We ran WC on ScAu2(001) surface (space group I4/mmm) (8.8 Å film) and found that its density of states within about 0.2 eV of the Fermi level is 0.855 states/eV per atom.

When rutile VO2 (space group P42/mnm) is calculated with r²SCAN, the density of states within about 0.2 eV of the Fermi level is 0.436 states/eV per atom, the spin polarisation near the Fermi level is 100 % and the largest spin moment on one atom is 1.108 μB.

We ran PW91 on L12 Pt3Zn (space group Pm-3m) and found that its density of states within about 0.2 eV of the Fermi level is 0.901 states/eV per atom.

When CuScAsCl (space group R3m) is calculated with PBE+D3(BJ), the density of states within about 0.2 eV of the Fermi level is 0.671 states/eV per atom, the mean Fermi velocity is 2.914 10⁵ m/s, the spin polarisation near the Fermi level is 17.14 % and the largest spin moment on one atom is 0.208 μB.

When a (001)-oriented film of MoCo2B4 (about 12 Å thick) is calculated with r²SCAN, the density of states within about 0.2 eV of the Fermi level is 0.344 states/eV per atom.

We ran WC on a (10-10)-oriented film of AgTiGe (about 12 Å thick (on the ordered crystal's own axes)) and found that its density of states within about 0.2 eV of the Fermi level is 0.789 states/eV per atom, its spin polarisation near the Fermi level is -7.53 % and its largest spin moment on one atom is 0.906 μB.

When the (111) surface of α′-Ag3In (space group Pm-3m) (7.3 Å film) is calculated with PBE+D3(BJ), the density of states within about 0.2 eV of the Fermi level is 0.441 states/eV per atom.

When rock-salt AlAs (space group Fm-3m) is calculated with PBE+D3(BJ), the density of states within about 0.2 eV of the Fermi level is 0.402 states/eV per atom and the mean Fermi velocity is 7.444 10⁵ m/s.